Within r2SCAN, BiRh8La3 (R3m) is found to have a Bader volume averaged over La sites of 19.3 Å3, a Bader volume averaged over Rh sites of 17.9 Å3 and a Bader volume averaged over Bi sites of 21.8 Å3.